Calculated properties

| Crystal | System | Method | Remark | Result |
|---|---|---|---|---|
| free pair of neutral beryllium and molybdenum atoms | lowest-energy state found, zero impact parameter, as a function of c.m. collision energy | scalar-relativistic PBE0 | not checked against measurements | r_min at 1 eV 1.791 angstrom; r_min at 3 eV 1.584 angstrom; r_min at 10 eV 1.276 angstrom; r_min at 30 eV 1.012 angstrom; r_min at 100 eV 0.763 angstrom; r_min at 300 eV 0.544 angstrom |
| an isolated pair of neutral Lu and Ir atoms | lowest electronic state found, head-on collision, by centre-of-mass energy | scalar-relativistic MP2 | not checked against measurements; lacks spin-orbit coupling, which matters here; less sure, as one determinant describes the pair poorly | r_min at 100 eV 1.186 angstrom |
| an isolated pair of neutral Mo and Pt atoms | lowest electronic state found, head-on collision, by centre-of-mass energy | scalar-relativistic MP2 | not checked against measurements; lacks spin-orbit coupling, which matters here | r_min at 30 eV 1.407 angstrom; r_min at 100 eV 1.178 angstrom |
| free pair of neutral helium and technetium atoms | lowest-energy state found, zero impact parameter, as a function of c.m. collision energy | scalar-relativistic PBE0 | not checked against measurements | r_min at 1 eV 1.743 angstrom; r_min at 3 eV 1.381 angstrom; r_min at 10 eV 1.108 angstrom; r_min at 30 eV 0.874 angstrom; r_min at 100 eV 0.630 angstrom; r_min at 300 eV 0.442 angstrom |
| an isolated pair of neutral Ne and S atoms | lowest electronic state found, head-on collision, by centre-of-mass energy | scalar-relativistic r²SCAN | not checked against measurements | r_min at 1 eV 2.045 angstrom; r_min at 3 eV 1.684 angstrom; r_min at 10 eV 1.273 angstrom; r_min at 30 eV 1.016 angstrom; r_min at 100 eV 0.774 angstrom; r_min at 300 eV 0.577 angstrom |
| free pair of neutral sodium and krypton atoms | lowest-energy state found, zero impact parameter, as a function of c.m. collision energy | scalar-relativistic ωB97M-V | not checked against measurements | r_min at 1000 eV 0.4672 angstrom; r_min at 3000 eV 0.3059 angstrom |
| free pair of neutral bromine and silver atoms | lowest-energy state found, zero impact parameter, as a function of c.m. collision energy | scalar-relativistic PBE0 | not checked against measurements | r_min at 1000 eV 0.655 angstrom; r_min at 3000 eV 0.4669 angstrom |
| an isolated pair of neutral Se and Tl atoms | lowest electronic state found, head-on collision, by centre-of-mass energy | scalar-relativistic MP2 | not checked against measurements; lacks spin-orbit coupling, which matters here | r_min at 1 eV 1.922 angstrom; r_min at 3 eV 1.839 angstrom; r_min at 10 eV 1.669 angstrom; r_min at 30 eV 1.453 angstrom; r_min at 100 eV 1.185 angstrom |
| an isolated pair of neutral N and Tl atoms | lowest electronic state found, head-on collision, by centre-of-mass energy | scalar-relativistic LDA | not checked against measurements | r_min at 300 eV 0.690 angstrom; r_min at 1000 eV 0.4822 angstrom; r_min at 3000 eV 0.3225 angstrom |
| free pair of neutral cesium and iridium atoms | lowest-energy state found, zero impact parameter, as a function of c.m. collision energy | scalar-relativistic ωB97M-V | not checked against measurements | r_min at 300 eV 1.025 angstrom; r_min at 1000 eV 0.770 angstrom; r_min at 3000 eV 0.567 angstrom |
| free pair of neutral oxygen and ruthenium atoms | lowest-energy state found, zero impact parameter, as a function of c.m. collision energy | scalar-relativistic LDA | not checked against measurements | r_min at 1 eV 1.242 angstrom; r_min at 3 eV 1.210 angstrom; r_min at 10 eV 1.129 angstrom; r_min at 30 eV 0.999 angstrom; r_min at 100 eV 0.814 angstrom; r_min at 300 eV 0.639 angstrom |
| free pair of neutral silicon and rhenium atoms | lowest-energy state found, zero impact parameter, as a function of c.m. collision energy | scalar-relativistic Hartree-Fock | not checked against measurements | r_min at 1000 eV 0.565 angstrom; r_min at 3000 eV 0.3959 angstrom |